H occupying an interstitial site at the coincidence-site-lattice (CSL) interface of tetragonal MoSi2(110) and WC-structured TaN(0001) with N termination (lowest-energy site, one solute atom per 0.71 nm², 4:9 surface unit cell match, twist angle 0.1°, TaN strain 2.8% and 2.5%) was studied in DFT (r2SCAN) (remark: an idealized interface, with no sites tried inside the TaN), where its distance from the H solute to the nearest N atom equals 1.02 Å, its H solute charge from Bader analysis equals 0.37 e and its Voronoi atomic volume of segregated H equals 14.0 Å³.